Computed values

Pb2MnWO6 (lead manganese tungstate) in C2/m, monoclinic, magnetic configuration: parallel
functional: DFT (LDA)
highest spin moment of any atom: 4.030 μB

EuHCl (europium hydride chloride) in P4/nmm, tetragonal
functional: DFT (r2SCAN)
calculated VBM–CBM gap: 0.49 eV

TiCo2P2 in I4/mmm, tetragonal
functional: DFT-PBEsol
wavenumber of the lowest-lying optical phonon at the Brillouin zone centre (negative if imaginary): 140.0 cm-1

CsK5Sb2 in P3m1, trigonal
functional: revPBE0
calculated minimum direct energy gap: 1.571 eV

YLuFe2In4 in Amm2, orthorhombic
functional: DFT-PBEsol
density of states within about 0.2 eV of the Fermi energy: 0.899 states/eV per atom
spin polarization ratio near the Fermi energy: -45.60 %
highest spin moment of any atom: 2.070 μB

MnFePt2Ni4 in Pmm2, -0.8% biaxial strain in the (001) plane
functional: DFT (r2SCAN)
magnetic moment: 1.31 Bohr magnetons per atom

GdAgOSe in P4/nmm, tetragonal, (001) plane strained biaxially by +4.5%
functional: PET-OMat-S+D3(BJ) (machine-learned potential)
volume per atom: 18.7 Å3/atom

PtAl4Pb in P4/mmm, tetragonal
functional: DFT (LDA)
volume per atom: 19.8 Å3/atom

MgCo2Pb in P4/mmm, tetragonal
functional: DFT (LDA)
wavenumber of the lowest-lying optical phonon at the Brillouin zone centre (negative if imaginary): 114.1 cm-1

Y4HfRh5 in P4/mmm, +1% uniaxial strain along [001]
functional: DFT (r2SCAN)
density of states within about 0.2 eV of the Fermi energy: 0.458 states/eV per atom
axial stress under uniaxial loading (tensile positive): 1.742 GPa

Ga4Al3NAs6 in R3m, rhombohedral
functional: SCAN
remark: doubtful: it includes the strain energy of another functional's geometry
ΔE_f: -0.38 eV atom⁻¹

NbMoRuCo in F-43m
functional: DFT-PBEsol
remark: doubtful
density of states within about 0.2 eV of the Fermi energy: 1.575 states/eV per atom
element-resolved orbital moment for the most magnetic element: 0.042 μB

SrPdBr6 in R-3, rhombohedral
functional: MS0
calculated VBM–CBM gap: 1.41 eV

Hf6NiGa2 in P-62m, hexagonal, uniaxial strain ∥ [0001]: -1.5%
functional: PBEsol+DMFT
calculated VBM–CBM gap: 0.00 eV

Cd5ZnS2Te4 in Cm, monoclinic, (001) plane strained biaxially by +3%
functional: MN15
calculated minimum direct energy gap: 2.059 eV

AgBC4N4 in P-43m, -0.8% biaxial strain in the (001) plane
functional: hybrid DFT (HSE06)
calculated minimum direct energy gap: 6.145 eV
median energy of optical excitations: 10.44 eV
strain energy: 0.164 meV per atom
mean in-plane stress (negative in compression): -0.100 GPa

Ca2LaYAl4Si4 in C2/m, monoclinic
functional: DFT-PBEsol
density of states within about 0.4 eV of the Fermi energy: 0.420 states/eV per atom

Ba4SbTe2I in P2, monoclinic
functional: hybrid DFT (HSE06)
calculated density: 4.904 g cm⁻³
mean nearest-neighbour distance: 3.450 Å
lattice parameter a: 8.697 Å
lattice parameter b: 10.02 Å
c-axis lattice parameter: 8.700 Å
angle β between the conventional lattice vectors a and c: 109.8 deg

Sc4FeCu3 in Pmmm, orthorhombic
functional: PBEsol+DMFT
maximum PM-phase persistent d-shell moment: 0.259 μB
largest equal-time local magnetic moment of any d shell: 1.689 μB
mass enhancement m*/m: 1.087

Mg2La3YO8 in Amm2, orthorhombic
functional: DFT-PBEsol
volume per atom: 12.9 Å3/atom

InBiSe2 in C2/m, monoclinic
functional: DFT (r2SCAN)
density of states within about 0.4 eV of the Fermi energy: 0.056 states/eV per atom

InNi3Sn3 in Cm, monoclinic
functional: PET-OMat-S (machine-learned potential)
remark: without LO-TO splitting
highest Γ-point phonon frequency: 233 cm-1

VNi8 in I4/mmm, tetragonal
functional: DFT (LDA)
density of states within about 0.2 eV of the Fermi energy: 1.332 states/eV per atom
spin polarization ratio near the Fermi energy: -20.74 %
highest spin moment of any atom: 0.161 μB

CsY2TlSe4 in P-6m2
functional: DSH
calculated minimum direct energy gap: 3.471 eV